DFT results

When MnCo5Ga4 (P4/mmm, No. 123) is calculated with r²SCAN, the DOS at the Fermi level is 0.35 per eV per atom.
When CmTa2O7 (C2/m, No. 12) is calculated with r²SCAN, the DOS at the Fermi level is 0.19 per eV per atom.
We ran r²SCAN on FeNi12Rh5 (Cmmm) and found that its DOS at the Fermi level is 0.88 per eV per atom.
When Nb5Ge3 (I4/mcm, No. 140) is calculated with r²SCAN, the DOS at the Fermi level is 0.41 per eV per atom.
When Ca4Bi2Sb (I-42d) is calculated with r2SCAN+rVV10, the DOS at the Fermi level is 0.68 per eV per atom.
We ran r²SCAN on YScGaAl (F-43m) and found that its DOS at the Fermi level is 0.41 per eV per atom.
When Rh2GeP (P2_1/c, No. 14) is calculated with r²SCAN, the DOS at the Fermi level is 0.15 per eV per atom.
When Ta3W (Immm, No. 71) is calculated with r²SCAN, the DOS at the Fermi level is 0.86 per eV per atom.
We ran r²SCAN on Mg2HfIn3 (Cmmm, No. 65) and found that its DOS at the Fermi level is 0.31 per eV per atom.
We ran r²SCAN on MgAgGa3 (P2_1/m, No. 11) and found that its DOS at the Fermi level is 0.26 per eV per atom.
We ran r²SCAN on Ti2FeIn (P4/mmm) and found that its DOS at the Fermi level is 0.57 per eV per atom.
We ran r2SCAN+rVV10 on InSnBi2 (P4/mmm, No. 123) and found that its DOS at the Fermi level is 0.54 per eV per atom.
We ran r²SCAN on ZrTi2Co (P4/mmm, No. 123) and found that its DOS at the Fermi level is 0.91 per eV per atom.
When Ca3Pd4Ge4 (Immm) is calculated with r²SCAN, the DOS at the Fermi level is 0.41 per eV per atom.
We ran r²SCAN on Cu2NiSiSe4 (Fmm2, No. 42) and found that its DOS at the Fermi level is 0.20 per eV per atom.
We ran r²SCAN on Ba2Pd3AgGa4 (P-4m2) and found that its DOS at the Fermi level is 0.54 per eV per atom.
We ran r²SCAN on WCr7 (R-3m, No. 166) and found that its DOS at the Fermi level is 0.14 per eV per atom.
When Na2HfReO6 (I4/m, No. 87) is calculated with r²SCAN, the DOS at the Fermi level is 0.24 per eV per atom.
When W5Mo6Al (Immm, No. 71) is calculated with r²SCAN, the DOS at the Fermi level is 0.65 per eV per atom.
We ran r²SCAN on La5Ir2Ag (I4/mcm, No. 140) and found that its DOS at the Fermi level is 1.03 per eV per atom.
When Ca2In3Ga (P3m1) is calculated with r²SCAN, the DOS at the Fermi level is 0.13 per eV per atom.
We ran r²SCAN on Nb8Ir (Fmmm, No. 69) and found that its DOS at the Fermi level is 0.81 per eV per atom.
When Ti4Fe3Cu (P4/mmm, No. 123) is calculated with r²SCAN, the DOS at the Fermi level is 0.71 per eV per atom.
We ran r2SCAN+rVV10 on La5SnBi2 (Pbam, No. 55) and found that its DOS at the Fermi level is 0.94 per eV per atom.
When IrPd2Pt9 (P4/mmm) is calculated with r²SCAN, the DOS at the Fermi level is 1.75 per eV per atom.
When ScTiCoRu (F-43m, No. 216) is calculated with r²SCAN, the DOS at the Fermi level is 0.33 per eV per atom.
When TiZn3Ga3 (R-3m, No. 166) is calculated with r²SCAN, the DOS at the Fermi level is 0.30 per eV per atom.
When IrCuIn2 (Amm2) is calculated with r²SCAN, the DOS at the Fermi level is 0.44 per eV per atom.
When BaSr2Al9 (R-3m, No. 166) is calculated with r²SCAN, the DOS at the Fermi level is 0.46 per eV per atom.
We ran r²SCAN on Ag3In5 (P6_3/mcm, No. 193) and found that its DOS at the Fermi level is 0.30 per eV per atom.
We ran r2SCAN+U on TlNi(SO4)2 (C2/m, No. 12) and found that its DOS at the Fermi level is 0.083 per eV per atom.
When Ba5Sn3 (I4/mcm, No. 140) is calculated with r²SCAN, the DOS at the Fermi level is 0.21 per eV per atom.